Calculated properties

[DFT-HSE06] IrMn4Ta5 (P4/mmm), +2.4% axial strain along [110] at fixed cross-section: electronic DOS in a window of about ±0.2 eV centered on the Fermi energy = 0.424 states/eV per atom
[OFR2] Sc5SiTe4 (I4/m): electronic DOS in a window of about ±0.2 eV centered on the Fermi energy = 0.616 states/eV per atom
[DFT-HSE06] Ni3PtBa2 (R-3m), uniaxially strained by -2% along [0001]: electronic DOS in a window of about ±0.2 eV centered on the Fermi energy = 0.131 states/eV per atom, energy relative to the unstrained structure = 2.090 meV/atom, uniaxial stress (+ tensile, − compressive) = -1.819 GPa
[HISS] Al3CuNiPtZr3 (P-6): electronic DOS in a window of about ±0.2 eV centered on the Fermi energy = 0.355 states/eV per atom
[DFT-PBEsol] Nb2PtCo3 (R-3m), +2% uniaxial strain along [1-100], other dimensions held: electronic DOS in a window of about ±0.2 eV centered on the Fermi energy = 1.549 states/eV per atom, energy relative to the unstrained structure = 6.711 meV/atom, uniaxial stress (+ tensile, − compressive) = 8.221 GPa
[OFR2] Sc6BC (P2/m): electronic DOS in a window of about ±0.2 eV centered on the Fermi energy = 1.155 states/eV per atom
[WC] AlIn2NAs2 (P-3m1): electronic DOS in a window of about ±0.2 eV centered on the Fermi energy = 0.353 states/eV per atom
[DFT-PBEsol] Au3Ir (Pm-3m): electronic DOS in a window of about ±0.2 eV centered on the Fermi energy = 0.753 states/eV per atom, average Fermi velocity = 3.690 10⁵ m/s
[MS0] TaK2Br6 (Fm-3m): electronic DOS in a window of about ±0.2 eV centered on the Fermi energy = 0.992 states/eV per atom
[DFT-r2SCAN] TiPdZn6 (C2/m), on the lattice of TiPdAu6: electronic DOS in a window of about ±0.2 eV centered on the Fermi energy = 0.639 states/eV per atom
[DFT-HSE06] LiCuPdLa (R3m), sheared by +3.6% between the [11-20] and [1-100] axes: electronic DOS in a window of about ±0.2 eV centered on the Fermi energy = 0.396 states/eV per atom, average Fermi velocity = 5.377 10⁵ m/s, energy relative to the unstrained structure = 2.192 meV/atom, shear stress = 0.907 GPa
[MN15-L] Ni3Co2 (I4/mmm), at the lattice parameters of Rh2Ni3: electronic DOS in a window of about ±0.2 eV centered on the Fermi energy = 1.102 states/eV per atom, spin polarisation in the vicinity of the Fermi level = -75.39 %, largest on-site spin moment = 2.201 μ_B
[DFT-r2SCAN] MoZr4CN4 (Imm2): electronic DOS in a window of about ±0.2 eV centered on the Fermi energy = 0.349 states/eV per atom
[WC] AlCu3Nb (Cmcm): electronic DOS in a window of about ±0.2 eV centered on the Fermi energy = 0.465 states/eV per atom
[DFT-PBEsol] Pt2Fe2V (C2/m), uniaxially strained by +1% along [010] (remark: doubtful): electronic DOS in a window of about ±0.2 eV centered on the Fermi energy = 1.026 states/eV per atom, spin polarisation in the vicinity of the Fermi level = -27.76 %, largest on-site spin moment = 2.525 μ_B, energy relative to the unstrained structure = 0.609 meV/atom, uniaxial stress (+ tensile, − compressive) = 1.353 GPa
[SCAN+rVV10] TaZrSTe3 (P3m1), (0001) plane strained biaxially by +3%, remaining dimensions unchanged: electronic DOS in a window of about ±0.2 eV centered on the Fermi energy = 0.629 states/eV per atom, energy relative to the unstrained structure = 13.61 meV/atom, direction-averaged in-plane stress σ_ip (positive for tension) = 2.812 GPa
[DFT (LDA)] Ti2FeGe2 (P4/mbm): electronic DOS in a window of about ±0.2 eV centered on the Fermi energy = 0.702 states/eV per atom, spin polarisation in the vicinity of the Fermi level = -8.54 %, largest on-site spin moment = 1.006 μ_B, spin-orbit-induced magnetic anisotropy energy (positive for an easy axis) = -0.009 meV/atom, MAE density (easy axis if positive) = -0.101 MJ/m³, orbital magnetic moment μ_L of the most magnetic species = 0.031 μ_B
[DFT (LDA)] Ti2TaSn (P42/mmc), +2% biaxial strain in the (001) plane: electronic DOS in a window of about ±0.2 eV centered on the Fermi energy = 1.696 states/eV per atom
[TASK] NbS2 (niobium disulfide) (R3m): electronic DOS in a window of about ±0.2 eV centered on the Fermi energy = 0.652 states/eV per atom
[rMS-RPBEl] Y4Co4InGa (C2), spins ferromagnetic: electronic DOS in a window of about ±0.2 eV centered on the Fermi energy = 0.646 states/eV per atom, spin polarisation in the vicinity of the Fermi level = 2.77 %, largest on-site spin moment = 0.688 μ_B
[DFT (LDA)] Ge2Te3 (P-31m), uniaxially strained by +1.5% along [0001]: electronic DOS in a window of about ±0.2 eV centered on the Fermi energy = 0.429 states/eV per atom
[r²SCAN+D3(BJ)] Cu2Se3 (R-3m): electronic DOS in a window of about ±0.2 eV centered on the Fermi energy = 0.552 states/eV per atom
[DFT (LDA)] AlSnIr2Zr2 (P-6m2), at the lattice parameters of Zr2Ir2GaAl: electronic DOS in a window of about ±0.2 eV centered on the Fermi energy = 0.732 states/eV per atom
[DFT-HSE06] Mg3RuPd2Pb3 (P-62m): electronic DOS in a window of about ±0.2 eV centered on the Fermi energy = 0.365 states/eV per atom